DFT results

According to HSE06, an As atom (bonded to 3 Ga at 2.37 to 2.46 Å and 1 Mg at 2.50 Å; bonded to the added Mg; 2.2 Å into the GaAs from the interface) at a Ga dangling bond (backed by two As and one O) with Mg in place of the Ga (charge 0; at the interface) in a stack of Al₂O₃-covered, gallium-terminated GaAs(001) (remark: one small model of the interface; includes a wider rearrangement of the stack; atoms move off their sites; the defect has rebonded away from its first site) has an arsenic partial atomic charge (IAO scheme, ground state) of -0.47 e.